DFT results

LAK on r²SCAN geometries run on amorphous gallium zinc oxide with an atomic Ga:Zn ratio of 1:5, Zn atom (bonded to 4 O at 1.93 to 2.08 Å), quenched structure 2, no defects (remark: such values missed their lab check; a learned potential made the glass) finished: C_Q (e²qQ/h) of ⁶⁷Zn = 18.7 MHz
HSE run on AlAs (aluminum arsenide), substitutional Ba on the Al site (remark: not converged with the cell's size; not checked against measurements) finished: charge-state transition level (+/0) referenced to the VBM = 0.70 eV, charge-state transition level (+/0) under the CBM = 1.39 eV
r²SCAN + transition-state theory run on vacant O site in amorphous Ga–Zn oxide (Ga:Zn = 2:1), mean over samples (remark: a learned potential made the glass; not checked against measurements) finished: activation energy E_a for diffusion of the defect with charge +2 between 100 and 400 °C = 1.50 eV
ωB97M-V//ωB97X-D3(BJ) run on gas-phase dissociation SnEt2Cl⁻ → SnEt2 + Cl⁻ (remark: not checked against measurements) finished: reaction energy for dissociation at 0 K = 1.81 eV
rev-vdW-DF2 run on tBuOH adsorbed on Ru(0001), with a quarter layer of O in hcp hollows (2×2), adsorbed as the whole molecule, 0.99 per square nanometre (remark: not checked against measurements) finished: ΔE_ads (negative means binding) = -1.09 eV
r²SCAN+rVV10 run on bare amorphous Al2O3, reaction Al* + WCl6(g) → [1 W in Al's place, with 3 Cl adsorbed]* + AlCl3(g) at a top Al atom (originally bonded to 3 O), 1.11 nm² cell (remark: not checked against measurements; one patch of a glass that a learned potential made) finished: conversion reaction energy = -2.63 eV
HSE06 on r²SCAN+rVV10 geometries run on La in place of Hf at the 180° domain wall on (010) in polar orthorhombic (Pca21) HfO2, with the tetragonal pattern reversed and the polar layers in register, which is locally Pbca, charge -1, defect at (0, 0, 0) of the non-polar parent's cell, one defect per 106 Å² of wall, wall moving with oxygen crossing the cation plane (remark: not checked against measurements; uncorrected for its images' field, which can attract the wall) finished: activation energy for the domain wall to step through the defect (easier direction) = 1.740 eV, activation energy for the domain wall to step through the defect (harder direction) = 1.821 eV, overall energy barrier for the domain wall to pass the defect, easier direction = 1.827 eV, overall activation energy for the domain wall to cross the defect, harder direction = 1.909 eV
PBE0-D3(BJ)//ωB97X-D3(BJ) run on gas-phase dissociative ionization e⁻ + Ge(OH)(Me-amd) → Ge(OH)⁺ + Me-amd + 2 e⁻, Me-amd: N,N'-dimethylacetamidinato (remark: not checked against measurements) finished: thermochemical threshold at 0 K = 10.52 eV
HSE06 ΔSCF on r²SCAN geometries run on 4H-SiC (P63mc), interstitial H next to interstitial O, 4H polytype, charge +1, on the C site with 4 Si at 1.88 to 1.90 Å, atom: Si with 1 O at 1.75 Å and 3 C at 1.82 to 1.86 Å, 1.7 Å from the defect (remark: such values missed their lab check; the frozen core may make Si's shifts 10 to 20% too large) finished: Si 2p core-level shift relative to the same site in the perfect crystal = 1.35 eV, Si 2p BE shift referenced to the mean over Si sites in the pristine host = 1.37 eV
HSE06-D3//r²SCAN+rVV10 run on BH₃ on partially silylated alpha-cristobalite SiO₂(101) with 2.4 OSiMe3 and 2.4 OH per nm², adsorbed as the whole molecule, 0.61 per square nanometre (remark: not checked against measurements; distant slab atoms move, so it may depend on the cell's size; one of several forms of this termination; counts from the monomer, though the vapour can be largely dimers; at best metastable, as a reacted form is lower in r2SCAN+rVV10) finished: ΔE_ads (negative means binding) = -0.84 eV
ωB97X-D3(BJ) run on gas-phase transition state leading from MoOF₄ + HOSiH₂OSiH₂OH to MoO(OSiH₂OSiH₂OH)F₃ + HF, singlet path; path: proton relay through the neighboring OH; second reactant: a molecular model of a pair of neighbouring silanols; surface modeled: silica finished: Mo-O distance (forming bond) = 2.05 angstrom, Mayer bond order of the forming Mo-O bond = 0.57, H-F distance (forming bond) = 1.40 angstrom, Mayer bond order of the forming H-F bond = 0.22, H-O distance (forming bond) = 1.15 angstrom, Mayer bond order of the forming H-O bond = 0.59
RPBE//r²SCAN+rVV10 run on α-AlF₃(01-12) with one extra AlF₃ formula unit, reaction Al* + 3 F* + Sn(acac)2(g) → AlF2(acac)(g) + SnF(acac)(g) at the added Al atom (originally bonded to 5 F), in-plane supercell area: 1.92 nm2 (remark: r2SCAN+rVV10 missed its lab check on which materials etch) finished: ΔE_overall per atom removed = 0.36 eV
PBE0-D3(BJ)//ωB97X-D3(BJ) run on electron-induced ion-pair dissociation of gaseous NbCl₅(CO) into CO⁺ and NbCl₅⁻ (remark: not checked against measurements) finished: thermochemical threshold at 0 K = 11.21 eV
HSE06 on r²SCAN+rVV10 geometries run on sphalerite-type Al₀.₇₅Sc₀.₂₅N with Lu occupying 12.5% of the cation sublattice, no applied stress, one SQS realization with cell contents Al₃₀Sc₁₂Lu₆N₄₈ (remark: not checked against measurements) finished: valence band edge relative to the wurtzite VBM, with levels aligned at the anions = -0.09 eV, CBM offset from the wurtzite phase with alignment at the anions = -0.77 eV
binary-encounter-Bethe (BEB) theory on Hartree-Fock orbitals with an ωB97M-V threshold run on gaseous ScMe3, name: trimethylscandium (remark: not checked against measurements; Hartree-Fock's electronic state may differ from DFT's) finished: total electron-impact ionization cross section at the peak = 13.9 Å², electron impact energy at maximum σ_ion = 68 eV
r²SCAN+rVV10 with HSE06 band edges run on InP (indium phosphide), As in an interstitial position (remark: a lower state may be missing; a charge may not be stable; the guest may have taken a host atom's site) finished: charge-state transition level (2+/+) referenced to the VBM = 0.26 eV, charge-state transition level (2+/+) under the CBM = 1.16 eV